Calculated properties

Compound; Space group; Case; Method; Share of the mode's kinetic energy (on the defect's C); Share of the mode's kinetic energy (on an O 1.41 Å from the defect's C)
HfO2; Pca21; C on O's site next to a vacancy of O, charge +3, at a 3-fold site of O and a 4-fold site of O, C1 symmetry, local vibrational mode: the only one, mainly a stretch of O-C; r²SCAN; 0.68; 0.30